First-principles data

formula; symmetry; case; theory; calculated band gap [eV]
Ti6C; P-31m; keeping the Ti6N lattice; HSE; 0.00
Ca3Zn3BiSb2H3; R3; -; HSE; 1.41
Nb2VZn; P4/mmm; -; rSCAN; 0.00
MgCd3S2Se2; R3m; at 3 GPa; HSE; 1.92